Calculated properties

HSE predicts that S_N–Zn_Al in AlN (charge +1, spin 1/2, about Cs symmetry, nucleus: N with 3 Al at 1.85 to 1.89 Å and 1 Zn at 1.91 Å, 3.36 Å from the atom with the most spin, mean of 2 alike) has a principal component of A(¹⁴N) with the smallest absolute value of -1.69 MHz, a ¹⁴N HFC principal value A_ii (second largest in magnitude) of -1.74 MHz, an A(¹⁴N) principal value (largest in magnitude) of 6.73 MHz and a core contribution to A_iso(¹⁴N) of -2.71 MHz.